According to RPBE//r²SCAN+rVV10, the reaction Al(OH)* + 2 F* → Al vacancy + AlF2(OH)(g) at a top Al atom (originally bonded to 6 F) on alpha-AlF3 (01-12), 6-fold coordinated site (surface unit cell of 1.92 nm²) (remark: not checked against measurements) has a desorption energy of the etch product of 3.60 eV.
According to HSE06-D3(BJ)//r²SCAN+rVV10, the reaction HfH2* + 2 F* → Hf vacancy + HfH2F2(g) at a top Hf atom (originally bonded to 6 F) on (-111) surface of HfF4 (surface unit cell of 1.78 nm²) (remark: not checked against measurements) has a desorption energy of the etch product of 3.07 eV.
At the RPBE//r²SCAN+rVV10 level, the reaction Zr(acac)3* + F* → Zr vacancy + ZrF(acac)3(g) at a top Zr atom (originally bonded to 6 F) on amorphous-state ZrF4 (surface unit cell of 1.39 nm²) (remark: not checked against measurements; a state may be metastable; crowded by its periodic images; one site of one small amorphous model) shows a desorption energy of the etch product of -0.88 eV.
At the rev-vdW-DF2//r²SCAN+rVV10 level, the reaction Hf(C2H5)2* + 2 F* → Hf vacancy + HfF2(C2H5)2(g) at a top Hf atom (originally bonded to 6 F; already out on the surface, 6.3 Å from its lattice site) on fluorinated m-HfO2(-111) with 18.3 F/nm² (rebuilt surface structure, A_cell = 1.31 nm²) (remark: not checked against measurements; the surface has many rebuilt forms, and lower ones may exist; the surface is metastable, as it has a lower form) shows a desorption energy of the etch product of 1.95 eV.
At the ωB97M-V//r²SCAN+rVV10 level, the reaction Ga(TMEDA)* + 3 F* → GaF3(TMEDA)(g) (TMEDA = tetramethylethylenediamine) at the added Ga atom (originally bonded to 6 F) on (01-12) GaF3 with one additional GaF3 unit (surface unit cell of 2.01 nm²) (remark: not checked against measurements) shows a desorption energy of the etch product of 3.74 eV.